r2SCAN run on InZr2TiN5 [Cm] finished: formation energy = -1.32 eV/atom
r2SCAN run on Mg2NbN3 [P-3m1] finished: formation energy = -1.02 eV/atom
r2SCAN+rVV10 run on Al2HfTe5 [P-1] finished: formation energy = -0.66 eV/atom
r2SCAN run on ZnO (zinc oxide) [P63/mmc, hexagonal] finished: formation energy = -1.44 eV/atom; vs measured: ZnO (zincite, P63mc): formation enthalpy = -348.3 kJ/mol, or -1.805 eV/atom (298 K)
r2SCAN run on Sn2TiW [P-3m1, trigonal] finished: formation energy = -0.09 eV/atom
r2SCAN+rVV10 run on As2O7Si2 [P-3, trigonal] finished: formation energy = -2.18 eV/atom
r2SCAN+rVV10 run on Bi4Cr2Sn [P-1, triclinic] finished: formation energy = 0.06 eV/atom
r2SCAN run on MnPd2Pt2 [C2/m, monoclinic] finished: formation energy = -0.34 eV/atom